Simulation summary

A neutral vacancy on the O sublattice (V<sub>O</sub>) (site 2 of 4) in orthorhombic LaBCO (26-atom host supercell) was studied in PBE (remark: doubtful), where its D(E) averaged from about 0.4 eV below to about 0.4 eV above E<sub>F</sub> equals 0.283 states/eV per atom.

Within PBE, dhcp palladium (+1% biaxial strain in the (0001) plane) (remark: doubtful) is found to have a D(E) averaged from about 0.4 eV below to about 0.4 eV above E<sub>F</sub> of 1.699 states/eV per atom.